Computed values

alpha-Ga2O3 (R-3c), Fe on Ga's site, neutral, 5 unpaired electrons, 1e20 defects/cm³, averaged over directions by r2SCAN + T-matrix and Boltzmann transport (remark: this method missed its lab check; leaves out scattering by the defect's spin or reorientation) -> lattice contribution to the thermal conductivity at 200 K 28.0 W/(m·K), lattice contribution to the thermal conductivity at 400 K 11.7 W/(m·K), lattice contribution to the thermal conductivity at 600 K 7.50 W/(m·K)
In-Ga-Zn oxide (amorphous, 3:2:1 metal atomic ratio), O atom (bonded to 3 In and 1 Ga; 2.46 Å from the defect) at interstitial H (charge -1; as a hydroxyl; nearest metals Zn at 2.3 Å, Ga at 2.5 Å, In at 2.7 Å, In at 2.7 Å and In at 2.7 Å) by LAK on r2SCAN geometries (remark: such values missed their lab check; a learned potential made the glass; it may ionize in a larger cell; metals trap two of the electrons, and in HSE06 such forms are almost never as stable as charge +1; includes a lasting rearrangement of the glass) -> ¹⁷O C_Q -2.93 MHz